First-principles data

Formula, Symmetry, Case, Method, Remark, Isotropic hyperfine constant a of yttrium-89 [MHz], Anisotropic ⁸⁹Y hyperfine parameter b (A∥ = a + 2b) [MHz]
bixbyite yttria, -, "O vacancy (V_{O}), charge +1, spin 1/2, about C1 symmetry, nucleus: Y with 5 O at 2.18 to 2.30 Å, 4.25 Å from the atom with the most spin", r2SCAN on HSE06 geometries, "hardly checked against measurements for such a metal; the orbital term is left out, and may be large; the isotropic part lacks core polarization", -59.9, -4.87
beta-silicon nitride, P6_3/m, "Y incorporated on the Si sublattice (Y_{Si}), charge +1, spin 1, about Cs symmetry, nucleus: Y with 7 N at 2.20 to 2.91 Å, part of the defect, 4.05 Å from the atom with the most spin", r2SCAN on HSE06 geometries, the isotropic part lacks core polarization, 0.15, -0.08